At the HSE06 level, ScPt2Zn in I4/mmm, tetragonal (uniaxial [100] strain of -2.25%) shows a minimum optical phonon frequency ω_min at the Γ point (imaginary modes negative) of 102.6 cm-1.
At the r2SCAN-L level, MgPt2In in I4/mmm, tetragonal (under biaxial strain of +1.5% in the (001) plane) shows a density of states within about 0.2 eV of the Fermi energy of 0.419 states/eV per atom, a mean magnitude of the group velocity on the Fermi surface of 6.962 10⁵ m/s, an energy relative to the unstrained structure of 4.053 meV/atom and a ⟨σ∥⟩ (tension positive) of 1.646 GPa.
At the HSE06 level, Rb2PoI6 in I4/m shows a calculated bandgap of 2.4 eV.
According to PET-OMat-S (machine-learned potential), IrPt2Ni in Pmmm (remark: without LO-TO splitting) has a highest Γ-point phonon frequency of 212 cm-1.